DFT results

compound	system	method	remark	total electron ionization cross section at 12 eV [Å²]	total electron ionization cross section at 15 eV [Å²]	total electron ionization cross section at 20 eV [Å²]	total electron ionization cross section at 30 eV [Å²]	total electron ionization cross section at 50 eV [Å²]	total electron ionization cross section at 70 eV [Å²]
gaseous WO2H2	name: dihydridodioxotungsten	binary-encounter-Bethe (BEB) theory on Hartree-Fock orbitals with an ωB97M-V threshold	not checked against measurements; Hartree-Fock's electronic state may differ from DFT's	0.0112	0.326	1.89	4.31	6.41	7.08